Calculated properties

According to r2SCAN, the 193Ir Mössbauer resonance in monoclinic Ru5Ir7 [Cm] has a mean IS (vs. metallic Ir) of 0.53 mm/s.

At the r²SCAN+rVV10 level, rhombohedral Ag5Br4F [R3m] shows a shortest Ag–F bond length of 2.22 Å and a shortest Ag–Br bond length of 2.65 Å.

According to r2SCAN, LaYSc2 [Amm2] has a volume per atom of 31 Å^3/atom.

At the r2SCAN level, monoclinic HfZrC [C2/m] shows a volume per atom of 17 Å^3/atom.

At the r²SCAN+rVV10 level, orthorhombic C3H8ClNO2 [P2_12_12_1] shows an effective electron mass in the a direction of 6.7 m_0 and a c-axis electron effective mass of 14 m_0.

According to r2SCAN, infinite-layer CaCuO2 has a magnetic moment of 0.0 μB/atom.

According to r²SCAN+U+rVV10, AgMnBr5 [P1] has an average electron effective mass of 17.00 m_0.

At the r2SCAN level, tetragonal Y2TiPt3Ge4 [P-4m2] shows a CIELAB lightness L* of 76, a CIELAB a* of -2, a CIELAB yellow-blue coordinate b* of 5 and a colour coordinate C* (CIELAB) of 6.

According to HSE06, tetragonal NaGdMo2O8 [I-4] has a computed minimum direct band gap of 4.73 eV.

At the r2SCAN level, tetragonal YPtGa6 [P4/mmm] shows a nearest-neighbour spacing d(Ga–Ga) of 2.38 Å, a shortest Pt–Ga bond length of 2.55 Å and a shortest Y–Ga bond length of 3.24 Å.

According to r2SCAN, Ag5As [Amm2] has a Drude plasma energy ħΩ_p of 5.72 eV, an rms Fermi velocity ⟨v_F²⟩^(1/2) of 9.16 ×10⁵ m/s, a bulk resistivity × electron mean free path of 14.4 ×10⁻¹⁶ Ω m², a minimum plasma energy ħω_p of 5.24 eV, a largest intraband plasma frequency of 6.29 eV and a resistivity scaling figure of merit ρλ for the best axis of 11.4 ×10⁻¹⁶ Ω m².

At the r²SCAN+U level, tetragonal Rb2NaMnF6 [I4/mmm] shows a 4p orbital population per Rb atom (occupied states) of 6.0, a VBM-referenced center of mass of the occupied Rb 4p partial DOS of -8.92 eV, a 3d orbital population per Mn atom (occupied states) of 4.8, a VBM-referenced center of mass of the occupied Mn 3d partial DOS of -3.84 eV, a 2p orbital population per F atom (occupied states) of 5.7 and a VBM-referenced center of mass of the occupied F 2p partial DOS of -3.51 eV.